amorphous InGaZnO4 (cooled at 270 K/ps), O atom (bonded to 2 In and 2 Ga at 1.92 to 2.18 Å), defect-free, quenched sample 4 | r2SCAN meta-GGA (remark: such values missed their lab check; a learned potential made the glass) | ¹⁷O NMR quadrupolar coupling parameter C_Q 1.28 MHz | asymmetry parameter of the nuclear quadrupole interaction 0.85